Computed values

optB88-vdW predicts that Au₂InBi [P6̄m2] (remark: doubtful: it includes the strain energy of another functional's geometry) has a mixing enthalpy with respect to P63/mmc AuBi and P63/mmc AuIn of 14.02 meV atom⁻¹.